Computed values

Compound & Space group & Method & Result \\
\hline
ErAs & Fm-3m & r²SCAN & Er 5d PDOS at E$_{F}$ (states/eV/Er atom) 0.085; As 4s PDOS at E$_{F}$ (states/eV/As atom) 0.00; As 4p PDOS at E$_{F}$ (states/eV/As atom) 0.073 \\
MnFe$_{3}$Co$_{8}$Ga$_{4}$ & #166 & r²SCAN & Bader volume averaged over Mn sites 10.3 Å3; Bader volume averaged over Fe sites 10.6 Å3; Bader volume averaged over Co sites 11.8 Å3; Bader volume averaged over Ga sites 11.5 Å3 \\